| Crystal | Case | Functional | Remark | Quadrupole coupling C_Q of ⁶⁷Zn [MHz] | Field-gradient asymmetry η |
|---|---|---|---|---|---|
| amorphous InGaZnO4 with a low mass density of 5.24 g cm⁻³ | Zn atom (bonded to 4 O; 3.42 Å from the defect) at an O vacancy (charge +2; the missing O was bonded to 1 In, 1 Ga and 1 Zn; nearest metals Zn at 2.2 Å, Ga at 3.0 Å, Zn at 3.4 Å, In at 3.4 Å and Zn at 3.4 Å) | r2SCAN | such values missed their lab check; a learned potential made the glass; the structure isn't a minimum in HSE06; includes a lasting rearrangement of the glass | 26.5 | 0.70 |